{"compound": "hexagonal Ca3InN3 (calcium indium nitride)", "space_group": "P6_3/m, hexagonal", "system": "(0001)-oriented surface, 7.5 Å film", "method": "rMS-RPBEl", "CBM depth below vacuum [eV]": 2.67}
{"compound": "AgGaO2", "space_group": "Pna21", "system": "(100) surface, 5.5 Å film", "method": "r²SCAN+rVV10", "CBM depth below vacuum [eV]": 4.94}
{"compound": "monoclinic MgB2F8", "space_group": "C2/m, monoclinic", "system": "nanosheet, 2 layers", "method": "LDA", "CBM depth below vacuum [eV]": 2.60}
{"compound": "orthorhombic Cs2IrOCl5(001) slab", "space_group": "Cmcm, orthorhombic", "system": "8.6 Å film", "method": "LDA", "CBM depth below vacuum [eV]": 5.19}